DFT results

SiO2 on fully strained Si0.75Ge0.25(110) (a∥ = a_Si), Si dangling bond (backed by three Si, a centre of the Pb family) near the interface, 0.9 Å into the Si0.75Ge0.25 from interface 1, total charge +1, reaction: Si-H + H in a bond of the channel → bare Si + H2
functional: HISS
remark: one path at one site in one model; the same calculation in HSE06 missed its lab check
energy of the initial state relative to the neutral dangling bond alone, H2 in the gas and a hole at the valence edge of Si0.75Ge0.25: -0.40 eV
energy of the transition state relative to the neutral dangling bond alone, H2 in the gas and a hole at the valence edge of Si0.75Ge0.25: 0.69 eV
energy of the final state relative to the neutral dangling bond alone, H2 in the gas and a hole at the valence edge of Si0.75Ge0.25: 0.06 eV

beta-trisilicon tetranitride, silicon-site tin, charge 0, atom: Si with 4 N at 1.69 to 1.74 Å, 3.1 Å from the defect
functional: PBEsol ΔSCF on r2SCAN geometries
remark: such values missed their lab check; the frozen core may make Si's shifts 10 to 20% too large
core-level Si 2p binding-energy shift (relative to the perfect crystal): -0.16 eV

S-decorated O vacancy near the interface of amorphous HfO2 on amorphous In2O3, in the amorphous HfO2, 2.0 Å away from interface 1
functional: HISS
remark: one site in one model; a metastable level in HSE06; includes a wider rearrangement of the stack; the same calculation in HSE06 missed its lab check
transition level above valence band of amorphous In2O3 (+3/+2): 1.36 eV

S impurity at the bcc Mo Σ9 (221)[1-10] symmetric tilt GB, substitutional at Mo site, 1.12 solute atoms/nm²
functional: r2SCAN
shortest S-Mo distance: 2.36 Å
Bader charge of the S solute: -1.21 e
expansion normal to the boundary, relative to the clean one: -0.06 Å

O vacancy decorated with SH near the interface of amorphous Al2O3 on amorphous InGaZnO4, in the amorphous InGaZnO4, 0.2 Å away from interface 1
functional: r2SCAN
remark: one site in one model; a lower structure may be missing; the passivant doesn't stay bonded at the defect; not checked against measurements
passivation reaction energy (negative if exothermic) exchanging atoms with orthorhombic S8 and H2 molecules (Fermi level at mid-gap of amorphous InGaZnO4): -0.89 eV
passivation reaction energy (negative if exothermic) from H2S, releasing 1/2 H2 (Fermi level at mid-gap of amorphous InGaZnO4): -0.61 eV

49.1° [111] asymmetric tilt grain boundary (0 1 -1)/(-4 5 -1) in fcc Cu
functional: r2SCAN
remark: not checked against measurements
grain boundary energy: 0.97 J/m²

gas-phase DEA reaction MnOCl + e⁻ → MnO + Cl⁻
functional: PBE0-D3(BJ)//ωB97X-D3(BJ)
remark: not checked against measurements
thermochemical threshold energy at 0 K: 0.20 eV

H_i near the interfaces of the HfO2/SiO2/Si(110) stack, 2.3 Å into the amorphous HfO2 from interface 3, the second interface of SiO2 with HfO2, bonded to 1 O at charge +1, bonded to 3 Hf at charge -1, Fermi level at the VBM of Si, against H2 molecules
functional: HSE06
remark: one site in one model; its depth differs with its charge; not checked against measurements
formation energy (charge +1): -0.67 eV

a-InGaZnO4 at a low density of 4.75 g/cm³, O atom (bonded to 1 In and 2 Zn; 3.27 Å from the defect) at an O vacancy holding one H (charge +1; as H on metal; the missing O was bonded to 2 In and 1 Ga; nearest metals Ga at 1.9 Å, In at 2.4 Å, In at 2.9 Å, Zn at 3.3 Å and Zn at 4.0 Å)
functional: LAK on r2SCAN geometries
remark: such values missed their lab check; a learned potential made the glass
quadrupole coupling C_Q of ¹⁷O: 5.33 MHz

amorphous Si2N2O (1.7 NH2/nm², 3.4 OH/nm², 3.4 NH/nm²), reaction O-[C3H9Si]* + HfCl4 → O-HfCl3* + [C3H9Si]Cl at a full inhibitor layer of (dimethylamino)trimethylsilane (bound by SiMe3(NMe2) + H* → SiC3H9* + C2H7N; 2.5 per nm²), supercell area 1.18 nm², p_gas = 10 Pa
functional: transition-state theory on r2SCAN+rVV10
remark: not checked against measurements; its edge-sharing tetrahedra may be unusually reactive; one patch of a glass that a learned potential made; the slab has a lower form; with estimated vibrations
log10 of the net rate per site in s⁻¹, ignoring competing reactions (150 °C): -19.0
log10 of the net rate per site in s⁻¹, ignoring competing reactions (250 °C): -15.7
log10 of the net rate per site in s⁻¹, ignoring competing reactions (350 °C): -13.4

rhombohedrally stacked 8-layer WS2 with the layer sequence AbA BcB CaC AbA BcB CaC AbA BcB, anion positions in capital letters, lowest atomic plane first
functional: r2SCAN+rVV10
remark: not checked against measurements
share of the valence band maximum on layer 6 from the bottom: 31 %
share of the valence band maximum on layer 7 from the bottom: 40 %
share of the valence band maximum on layer 8 from the bottom: 14 %
conduction band minimum relative to the vacuum above (at K): -4.372 eV
share of the conduction band minimum on layer 1 from the bottom: 100 %
share of the conduction band minimum on layer 2 from the bottom: 0.00 %

isolated neutral Si–Hg atom pair, lowest electronic state found, classical scattering, repulsive part of the potential, vs. center-of-mass energy
functional: scalar-relativistic LDA
remark: not checked against measurements
momentum-transfer cross section (at 100 eV): 4.07 Å²
momentum-transfer cross section (at 300 eV): 2.55 Å²
momentum-transfer cross section (at 1000 eV): 1.34 Å²
momentum-transfer cross section (at 3000 eV): 0.677 Å²

8-formula-unit brookite TiO2 cell containing 2 Y in place of Ti and 1 vacant O site, most stable of the configurations tested, unstressed
functional: LDA
remark: the same calculation in r2SCAN+rVV10 missed its lab check; the brookite cell is partly reconstructed; these methods wrongly put other TiO2 phases below rutile; the brookite cell's phonons weren't tested
energy relative to the rutile phase: -172.2 meV per formula unit

intermediate in the aqueous cleavage of the B-O bond of [B(OH)3-OSiH3]⁻ (a cluster model of borosilicate glass) by F⁻, 3 further explicit waters, etchant at 1 mol/L, dissociative path; at this point: with the bond broken and nothing in its place
functional: B3LYP-D4/C-PCM
remark: continuum solvation is poor at so high a charge
B-O distance (bond to the leaving group): 3.471 Å

gas-phase reaction ZnMe(dmp) → ZnMe + dmp, dmp: 3-dimethylaminopropyl
functional: r2SCAN-D4//PBE0-D3(BJ)
remark: not checked against measurements
bond dissociation enthalpy at 298 K: 303.2 kJ/mol

Cu2O(100) with 5.6×10¹⁴ cm⁻² bridging OH (copper native oxide model), bis(dimethylamino)dimethylsilane adsorbed, surface cell area 1.43 nm²
functional: transition-state theory on rev-vdW-DF2//r2SCAN+rVV10
remark: not checked against measurements
Arrhenius activation energy of molecular desorption (250 °C): 0.77 eV
log10 of the rate constant of molecular desorption in s⁻¹ (150 °C): 10.1
log10 of the rate constant of molecular desorption in s⁻¹ (250 °C): 11.9
log10 of the rate constant of molecular desorption in s⁻¹ (350 °C): 13.1

adsorbate-free Co (0001) facet, surface Co atom (bonded to 2 H and 9 Co; 0.1 Å above the adsorbate-free surface's top heavy atom; one of 2 alike) beside reacted H2 (split into 2 × H (on Co)), adsorbate coverage of 1.19 per nm²
functional: PBEsol ΔSCF on r2SCAN+rVV10 geometries
remark: its calibration, in a metal, may not carry over; other products may be lower; about the mean of a spin-split line
core-level Co 2p3/2 binding energy (from the Fermi level, calibrated to one measured line): 778.17 eV

near-interface oxygen vacancy in a-HfO2/a-InGa3Zn2O8, interface 1, depth 0.7 Å into a-InGa3Zn2O8, CN(Ga) = 1, CN(Hf) = 1, CN(Zn) = 1, Fermi energy at the a-InGa3Zn2O8 VBM, molecular O2 as reference
functional: HISS
remark: one site in one model; includes a wider rearrangement of the stack; not converged with the cell's size; not checked against measurements
formation energy (charge +1): 0.63 eV

ScIr3B4 (space group P63/m), r2SCAN structure
functional: HSE06 + Boltzmann transport with a constant mean free path
remark: not checked against measurements
transverse orbital magnetoresistance Δρ/ρ (averaged over three axes, with field times mean free path at 100 T nm): 3.2 %
transverse orbital magnetoresistance Δρ/ρ (averaged over three axes, with field times mean free path at 1000 T nm): 110 %
longitudinal orbital magnetoresistance Δρ/ρ (averaged over three axes, with field times mean free path at 100 T nm): 0.91 %
longitudinal orbital magnetoresistance Δρ/ρ (averaged over three axes, with field times mean free path at 1000 T nm): 13 %

gas-phase reaction Sn(NMe2)4 + H2S → Sn(NMe2)3(SH) + HNMe2
functional: transition-state theory on ωB97M(2)//PBE0-D3(BJ)
remark: not checked against measurements; the reactants first form a complex; the barrier from the reactants' complex may be much higher
log10 of the rate per molecule in s⁻¹ under 100 Pa of the co-reactant (200 °C): 3.2
log10 of the rate per molecule in s⁻¹ under 100 Pa of the co-reactant (300 °C): 3.2
log10 of the rate per molecule in s⁻¹ under 100 Pa of the co-reactant (400 °C): 3.2

detachment of the CCHCHCHCH ring from Ru(cyclo[CCHCHCHCH])* on Ru(10-15), with both the ring and Ru remaining adsorbed
functional: rev-vdW-DF2
remark: this method missed its lab check
activation barrier from the adsorbed reactant: 0.90 eV

H interstitial in amorphous In-Ga-Zn-O (In:Ga:Zn = 3:2:1), hydroxyl form, q = +1, O bound to Ga/Zn at 1.85/2.18 Å, next-closest O to H 2.4 Å away
functional: r2SCAN
remark: a learned potential made the glass; this method's wavenumbers just missed their lab check
harmonic O-H stretch wavenumber: 3658 cm-1
O-H bond length: 0.972 Å
Bader charge of H: 0.61 e

gas-phase dissociation MoCl3(NMe2) → MoCl3 + NMe2
functional: r2SCAN-D4//ωB97X-D3(BJ)
remark: not checked against measurements
bond dissociation energy at 0 K: 2.86 eV

oxidative reaction between the HO2⁻ ion and the Si–H bond of Si(GeH3)F2–H (model cluster for SiGe) in aqueous medium, 3 additional explicit water molecules, 1 M etchant, stepwise oxidation
functional: ωB97M-V/C-PCM//B3LYP-D4
remark: this method missed its lab check; the change with temperature is unreliable; probably too high, as this functional overestimates saddles with a long O-O bond
log10 of the Eyring rate per bond in s⁻¹ (80 °C, 1 mol/L of etchant): 0.8